DFT results

At the HSE06 on r2SCAN geometries level, an O atom (bonded to 2 In and 1 Ga; 3.90 Å from the defect) at an O vacancy (charge +2; the missing O was bonded to 3 In; nearest metals In at 2.4 Å, In at 2.6 Å, In at 2.9 Å, Zn at 3.1 Å and In at 4.0 Å) in InGaZnO₄ (amorphous, low density, 4.75 g/cm³) (remark: such values missed their lab check; a learned potential made the glass) shows a ¹⁷O C_Q of 4.37 MHz.